Simulation summary

Crystal  Symmetry  Case  Method  Result
CsTmZnTe<sub>3</sub>  Cmcm  at 300 K  r2SCAN+rVV10  median speed (heat carriers along the worst direction) 0.72 km/s; median lifetime (heat carriers along the worst direction) 15 ps
BiCuO<sub>3</sub>  P2<sub>1</sub>/c  at 600 K  DFT-r2SCAN  median speed (heat carriers along the best direction) 1.4 km/s; median lifetime (heat carriers along the best direction) 5.2 ps
hexagonal antiperovskite Ba<sub>3</sub>SbN  -  at 300 K  r2SCAN+rVV10  median speed (heat carriers along the best direction) 2.3 km/s; median lifetime (heat carriers along the best direction) 3.5 ps
AsO<sub>2</sub>  P-1  at 600 K  r2SCAN+rVV10  median speed (heat carriers along the worst direction) 1.4 km/s; median lifetime (heat carriers along the worst direction) 8.5 ps